{"formula": "trigonal LiMnSe2", "sg": "#162", "xc": "r²SCAN", "mean atomic volume [A^3/atom]": 18}
{"formula": "zavaritskite (BiOF)", "xc": "r²SCAN", "ΔEf [eV/atom]": -1.9}
{"formula": "Cr2InAs3", "sg": "R3m", "xc": "r2SCAN+rVV10", "largest local moment [μB]": 3.14, "magnetisation μ0M [T]": 0.04, "abs(P(EF)) [%]": 43, "energy by which FM order is favored over the best competing order [meV per magnetic atom]": -53}
{"formula": "monoclinic Zn2TiTe4", "sg": "#3", "xc": "r2SCAN+rVV10", "ρ [g/cm³]": 5.92, "energy relative to the most stable decomposition products [meV per atom]": 57, "cohesion energy [eV/atom]": 3.22, "electronic density of states at the Fermi level N(EF) [per eV per atom]": 0.16}